DFT results

Task: estimate the r2SCAN result for Co-for-Si substitutional defect at the coincidence heterointerface between C54 TiSi2(001) and Si-terminated 3C-SiC(111) (one solute atom per 0.59 nm², matched at 3:7 surface cells, rotated by 10.7°, SiC strained by 1.6% and 1%, with a the shortest axis and c the longest) (remark: not checked against measurements; an idealized interface, with no sites tried inside the SiC).
Answer: solute segregation energy to the energetically preferred site from a substitutional site in bulk TiSi2 (negative if bound) -2.53 eV

Task: estimate the DD-r2SCAN result for B on Si's site next to C on N's site in Si2N2O (Cmc21) (in its lowest form at each charge) (remark: the pair may not be bound; not checked against measurements).
Answer: relaxation volume for q = -2, EF at the VBM 2.2 Å3, V_rel (q = -2, EF = CBM) -18.0 Å3, gradient of formation energy against tensile biaxial strain, (001) plane, charge -2, p-type limit (EF at VBM) -32 meV/% and ∂E_form/∂ε for [100] uniaxial loading with free lateral relaxation, tensile strain positive, charge -2, Fermi energy at the VBM -26 meV/%